DFT results

MACE-MPA-0+D3(BJ) (machine-learned potential) gives Sr2TiSnO6 (space group Fm-3m) (remark: doubtful: the cell and its end members may not have kept one structure) an energy of mixing from SrTiO3 and SrSnO3 in the Pm-3m structure of -6.484 meV/atom.